DFT results

At the ωB97M-V//ωB97X-D3(BJ) level, gaseous Rh(Me-amd)(CO) (name: carbonyl(N,N'-dimethylacetamidinato)rhodium) (remark: not checked against measurements) shows a vertical ionization energy of 7.17 eV, an adiabatic ionization energy of 6.83 eV, a vertical electron affinity of 0.49 eV and an adiabatic electron affinity of 1.04 eV.

According to r2SCAN meta-GGA, a Ga atom (bonded to 4 O; 3.77 Å from the defect) at interstitial H (charge -1; as a hydroxyl; nearest metals Zn at 2.5 Å, Zn at 2.6 Å, In at 2.6 Å, In at 2.8 Å and Ga at 2.8 Å) in amorphous In-Ga-Zn oxide (In:Ga:Zn = 2:1:1) (remark: not checked against measurements; a learned potential made the glass; metals trap two of the electrons, and in HSE06 such forms are almost never as stable as charge +1; includes a lasting rearrangement of the glass; without the cell's charged background, about 0.2 eV higher per unit of positive charge; with the core hole its sign may differ) has an initial-state Ga 1s binding-energy shift (relative to its element's mean in the defect-free film) of -0.17 eV and an initial-state Ga 1s binding-energy shift (relative to the same atom without the defect) of 0.08 eV.

According to LAK with a full core hole on r²SCAN geometries, the O atom (of those within 4 Å) whose 1s level changes most at an O vacancy (charge 0) in a-InGaZnO₄ (remark: such values missed their lab check; a learned potential made the glass; some sites may ionize in a larger cell; some sites include a lasting rearrangement of the glass) has a centroid of the O K-edge absorption (over 528 to 548 eV, with 1 eV broadening, calibrated to ZnO's measured peak, mean over the 4 sites where it's bonded to 1 In and 2 Ga) of 538.63 eV, a centroid of the O K-edge absorption (over 528 to 548 eV, with 1 eV broadening, calibrated to ZnO's measured peak, mean over the 7 sites where it's bonded to 1 In, 1 Ga and 1 Zn) of 538.40 eV, a centroid of the O K-edge absorption (over 528 to 548 eV, with 1 eV broadening, calibrated to ZnO's measured peak, mean over the 5 sites where it's bonded to 1 In, 1 Ga and 2 Zn) of 538.44 eV, a centroid of the O K-edge absorption (over 528 to 548 eV, with 1 eV broadening, calibrated to ZnO's measured peak, mean over the 4 sites where it's bonded to 1 In and 3 Zn) of 538.22 eV, a shift of the onset of the O K-edge absorption (relative to the same atom without the defect, mean over 64 sites) of -0.24 eV and a shift of the onset of the O K-edge absorption (relative to the same atom without the defect, lowest of 64 sites) of -1.08 eV.

At the r2SCAN meta-GGA level, ZrO₂:Dy (18.8 cat%) in the monoclinic P21/c phase with compensating V_O on 4.69% of sites (fully relaxed, single Zr₂₆Dy₆O₆₁ SQS) (remark: not checked against measurements) shows a mean optical permittivity of 4.62.